Simulation summary

According to transition-state theory on HSE06-D3(BJ)//r2SCAN+rVV10, the reaction [C2H5O]* + MoO2Cl2 → Cl* + [C2H5O]MoO2Cl at a full inhibitor layer of ethanol (bound by EtOH + OH* → C2H5O* + H2O; 4.1 per nm²), less one molecule per cell, on non-crystalline TiO2 with 4.1 surface OH groups per square nanometer (1.46 nm² surface unit cell, gas-phase pressure of 10 Pa) (remark: not checked against measurements; in the adsorbed product the ligand only bridges to the surface; no saddle was found; one patch of a glass that a learned potential made; the products lie above the transition state; with estimated vibrations) has a base-10 logarithm of the per-site net rate in s⁻¹ at 250 °C, assuming no competing reactions of 4.1, a base-10 logarithm of the per-site net rate in s⁻¹ at 400 °C, assuming no competing reactions of 4.1 and a base-10 logarithm of the per-site net rate in s⁻¹ at 550 °C, assuming no competing reactions of 4.1. At the a collision-limit estimate on r2SCAN-D4//PBE0-D3(BJ) level, the gas-phase reaction YI → Y + I (remark: not checked against measurements) shows a log10 of an upper bound on the high-pressure rate constant in s⁻¹ at 200 °C of -24.5, a log10 of an upper bound on the high-pressure rate constant in s⁻¹ at 300 °C of -17.6 and a log10 of an upper bound on the high-pressure rate constant in s⁻¹ at 400 °C of -12.8. According to r2SCAN+rVV10 with PBEsol's Born charges and ε∞, Nd-substituted rutile TiO2 with interstitial hydrogen (8-f.u. supercell, 1 Nd_Ti, 1 H_i) (energetically most favorable arrangement found, no external stress, P1 space group, axes of the rutile parent cell with a ≤ b, single-domain fixed-cell response at 0 K) (remark: this method missed its lab check; the rutile cell is partly reconstructed; the cell is polar, so this may be a frozen ferroelectric's response; undoped rutile TiO2 comes out much too soft) has an average total (electronic + ionic) dielectric constant of 47.3, a static dielectric constant along a of 40.4, a static permittivity ε_b of 44.8 and an ε_c(0) of 56.6. According to LAK on r2SCAN geometries, β-Ga2O3 (C2/m) with Nb on 8.33% of the Ga sites (3.2×10²¹ cm⁻³) (periodic array of neutral dopants, site beside 6 O, at the undoped r2SCAN lattice, site symmetry m, no spin-orbit coupling) (remark: not checked against measurements) has a calculated host bandgap before doping of 3.246 eV. According to DFT-r2SCAN, the vacancy-Co pair (Vac_Rh–Co_Rh) in Rh (elemental rhodium) (space group Fm-3m) (in the most stable geometry along its diffusion pathway) has a site-projected magnetic moment at the solute, μ_solute of 2.2 μB and a defect-induced magnetic moment change ΔM of 3.8 μB. According to HSE06 on r2SCAN geometries, an O atom (neighbours Ga at 1.86 Å (which has 4 O), In at 2.11 Å (5 O), In at 2.12 Å (6 O); 3.4 Å from the defect) at an O vacancy holding one H (charge -1; as H on metal; the missing O was bonded to 3 In and 1 Ga; nearest metals Ga at 1.6 Å, In at 2.3 Å, In at 2.6 Å, In at 3.0 Å and In at 3.6 Å) in indium gallium oxide (amorphous, 3 In per 1 Ga) (remark: such values missed their lab check; a learned potential made the glass; it may ionize in a larger cell; metals trap two of the electrons, and in HSE06 such forms are almost never as stable as charge +1) has a ¹⁷O quadrupolar coupling constant C_Q of 4.84 MHz and an asymmetry η_Q of the quadrupole coupling tensor of 0.35. At the r2SCAN+rVV10//rev-vdW-DF2 level, cyclo[CH(O)CH2CHCHCHCH]* on Ru(10-15) (remark: the same calculation in rev-vdW-DF2 missed its lab check) shows an E_form (ref. H2O(g), CH4(g), H2(g)) of 4.68 eV. At the DFT-r2SCAN level, W at the coincidence interface of Mo(110) with TiN(001) (one solute atom per 0.84 nm², matched at 12:10 surface cells, rotated by 26.2°, TiN strained by -1.9% and -4.1%) (remark: not checked against measurements; an idealized interface, with no sites tried inside the TiN) shows an energy change on moving the solute from a substitutional site in bulk Mo to the most stable segregation site of 0.03 eV. At the BEEF-vdW on rescaled rev-vdW-DF2 geometries level, a single F-for-Ti substitution 1.3 Å under the Al-terminated (110) face of γ-phase TiAl (indices with respect to the four-atom unit cell, F leaves the site during geometry optimization) (remark: the same calculation in rev-vdW-DF2 missed its lab check on pure metals; metastable, as a structure with a displaced host atom lies lower) shows a formation energy of substitutional F on the Ti site relative to HF(g) − 1/2 H2(g) and Ti(s) of 0.25 eV and an impurity segregation energy, E(this site) − E(same site type 4.2 Å deep) of -1.45 eV. According to dielectric-dependent range-separated hybrid r2SCAN, Nb_Mo in free-standing monolayer MoSi2N4 has an equilibrium charge state at midgap of -1 e, a most positive stable charge state of 1 e and a lower limit of the stable charge-state range of -1 e. At the HSE06 on r2SCAN+rVV10 geometries level, wurtzite AlN doped with 16.7% Y on the cation sites (Al40Y8N48 SQS (one configuration), (0001) film strained biaxially by -3%, homogeneous +P to -P or reverse switching through the layered hexagonal structure) (remark: not checked against measurements) shows a switching barrier E_b of 565.0 meV per formula unit. According to optB88-vdW//r2SCAN+rVV10, the reaction Si-H* + SnCl4 → Si-Cl* + SnHCl3 on H-terminated Si(110) (one H per top-layer Si atom) (supercell area of 1.25 nm²) (remark: not checked against measurements) has a reaction energy from the separated reactants to the adsorbed products of -0.59 eV, an overall reaction energy, separated reactants to separated products of -0.23 eV and an energy of desorption of the volatile product of 0.37 eV. At the LAK on r2SCAN geometries level, an O atom (bonded to 3 In; 3.41 Å from the defect) at interstitial H (charge -1; as H on metal; nearest metals In at 1.8 Å, In at 1.9 Å, Ga at 3.1 Å, Ga at 3.2 Å and Zn at 3.4 Å) in InGaZnO4 in the amorphous state (remark: such values missed their lab check; a learned potential made the glass; usually not the lowest form at this charge; includes a lasting rearrangement of the glass) shows a ¹⁷O quadrupolar coupling constant C_Q of 5.71 MHz. According to rev-vdW-DF2//r2SCAN+rVV10, the reaction HCl(g) → HCl(surface, split or whole) on HCl-dosed SiO2 (101) surface (α-cristobalite, initially 4.9 ≡Si-OH per nm², all single silanols) after adsorption of 1.2 HCl per nm² (cell area 1.63 nm²) (remark: not checked against measurements) has an integral reaction energy at this coverage, averaged from zero coverage of -0.49 eV and an average reaction energy from 0.6 per nm² to this coverage of -0.53 eV. At the RPBE on r2SCAN geometries level, dissolved Ni in TiSi2 (space group Fddd) (rich limits set by the pure elements or spontaneous vacancies, ignoring other compounds) (remark: the same calculation in r2SCAN missed its lab check; this route is in doubt) shows an activation energy for Ti-vacancy-mediated diffusion at equilibrium under Ti-rich conditions, referenced to the most stable site of 8.95 eV and a Q (V_Ti mechanism, equilibrium, Si-rich, from the most stable site) of 5.66 eV. According to DD-PBE0, chlorine substituting for oxygen in amorphous indium gallium zinc oxide (In:Ga:Zn = 1:3:6) (site-averaged) (remark: a learned potential made the glass; not checked against measurements; some of its traps are shallow in r2SCAN, and may ionise in a larger cell) has a transition level (+1/−1) below E_c of 0.05 eV. At the rev-vdW-DF2//r2SCAN+rVV10 level, F2(ads) on freestanding ML-WSe2 (coverage 0.66 per nm², reacted: split into 2 × F (on Se), 1 F-F bond opened) (remark: not checked against measurements) shows a reactive adsorption energy relative to the gas-phase molecule (negative = exothermic) of -1.98 eV. According to rev-vdW-DF2, cleavage of bromine from surface-bound SiHBr3, with SiHBr2 and Br both staying adsorbed, on tetragonal MoSi2(112) terminated by silicon has a transition-state Si–Br bond length for the bond being broken of 2.38 Å, an imaginary frequency of the transition state (magnitude, rigid slab) of 114 cm-1, a total net Bader charge of the adsorbed species in the TS geometry of -0.23 e and a ΔZPE‡ (forward) of -0.06 eV. At the r2SCAN+rVV10 level, the reaction O-H* + HfCp(NMe2)3 → O-Hf(C5H5)(NMe2)2* + HNMe2 (HfCp(NMe2)3 = (cyclopentadienyl)tris(dimethylamido)hafnium) at a full inhibitor layer of butanethiol (bound by BuSH + OH* → C4H9S* + H2O; 3.3 per nm²), less one molecule per cell, on amorphous HfO2 with 6.7 OH per nm² (1.19 nm² cell) (remark: not checked against measurements; one patch of a glass that a learned potential made; the separated products may be too high) shows an overall reaction energy, separated reactants to separated products of -1.36 eV. According to r2SCAN+rVV10, the added Al atom (originally bonded to 5 F) carrying 3 C2H5 (the surface has 3 F fewer) on (01-12) face of α-AlF3 after addition of one AlF3 formula unit (cell area 1.92 nm²) (remark: a state may be metastable) has an atomic charge of Al from Bader analysis of 2.40 e, a total Bader charge of the ligands of -2.22 e, an outward atomic displacement of Al of 1.01 Å, a shortest bond distance from the Al atom to the surface of 1.83 Å and a CN of Al to the surface (remaining bonds, excluding ligands) of 1. At the r2SCAN+rVV10 level, polar orthorhombic (Pca21) ZrO2 with La on 12.5% of the cation sites and compensating vacancies on 3.12% of the O sites ((001) film at 0% biaxial strain, one quasi-random Zr28La4O62 cell) (remark: the polar phase is strongly distorted) shows an effective CN of La of 7.4, an average length of bonds to La of 2.430 Å, an effective CN of Zr of 6.5, an average length of bonds to Zr of 2.146 Å, an effective CN of O of 3.3 and an average length of bonds to O of 2.162 Å. According to ωB97X-D3(BJ), gaseous NI3 (name: nitrogen triiodide) has a ZPE of 0.129 eV. According to r2SCAN on r2SCAN+rVV10 geometries, reacted GaCl3 (split into ClGa (on Cu) and 2 × Cl (on Cu)) on clean Cu(111) (coverage = 1.14/nm2) (remark: other products may be lower) has an adsorbate-modified work function of 5.38 eV. At the r2SCAN+rVV10 level, the reaction O-H* + ZrCp(NMe2)3 → O-Zr(C5H5)(NMe2)2* + HNMe2 (first ligand exchange) on hydroxylated m-ZrO2(-111), OH_br density = 4.5 nm⁻² (br = bridging) (surface supercell of 1.33 nm²) (remark: this method missed its lab check on barriers; the saddle covers only part of the step; the saddle may be that of another motion) shows an energy barrier measured from an intermediate of 0.22 eV, a transition state energy with respect to the isolated reactants of -2.10 eV, a reverse activation barrier measured from the adsorbed final state of 0.40 eV and an overall reaction barrier, maximum energy rise from any state to a subsequent state, including product desorption of 0.27 eV.